Simulation summary

We ran optB88-vdW on GaZnAg$_{2}$ (I$\bar{4}$m2) and found that its heat of formation is 0.0 eV per atom.
We ran PET-OMat-S (machine-learned potential) on elpasolite InNaCs$_{2}$Br$_{6}$ and found that its heat of formation is -1.5 eV per atom.
When AlNaPoTe (Ima2) is calculated with GGA-PBEsol, the heat of formation is -0.5 eV per atom.
When Zn$_{8}$SeTe$_{7}$ (P3m1) is calculated with AM05 (remark: doubtful: it includes the strain energy of another functional's geometry), the heat of formation is -0.4 eV per atom.
We ran MS-PBEl on Sc$_{3}$Se$_{2}$S$_{2}$ (C2/m) (remark: doubtful: it includes the strain energy of another functional's geometry) and found that its heat of formation is -1.9 eV per atom.
We ran HSE06 hybrid DFT on InIrTaLi (F$\bar{4}$3m) (remark: doubtful: it includes the strain energy of another functional's geometry) and found that its heat of formation is -0.6 eV per atom.
We ran GGA-PBEsol on Au2CaSiTe4 (I-42m) and found that its heat of formation is -0.3 eV per atom.
We ran r2SCAN meta-GGA on Pb$_{4}$SbSe$_{2}$Br (I4/mmm) and found that its heat of formation is -0.5 eV per atom.
We ran GGA-PBEsol on MgY3O (Pm-3m) and found that its heat of formation is -1.3 eV per atom.
We ran DFT-LDA on Y3PdCd2 (P4/mmm) (remark: doubtful: it includes the strain energy of another functional's geometry) and found that its heat of formation is -0.5 eV per atom.
When Sr2NiO2F2 (I4/mmm) is calculated with r2SCAN meta-GGA, the heat of formation is -2.9 eV per atom.
We ran DFT-LDA on CaCu4In (F-43m) (remark: doubtful: it includes the strain energy of another functional's geometry) and found that its heat of formation is -0.2 eV per atom.
We ran DFT-LDA on ScYGe$_{2}$O$_{7}$ (C2) (remark: doubtful: it includes the strain energy of another functional's geometry) and found that its heat of formation is -2.9 eV per atom.
When InCrBi$_{2}$O$_{6}$ (R3) is calculated with r2SCAN+rVV10, the heat of formation is -1.7 eV per atom.
When InAu$_{2}$ (Fd$\bar{3}$m) is calculated with MS-PBEl, the heat of formation is -0.1 eV per atom.
When La2InGa (Fm-3m) is calculated with HSE06 hybrid DFT (remark: doubtful: it includes the strain energy of another functional's geometry), the heat of formation is -0.6 eV per atom.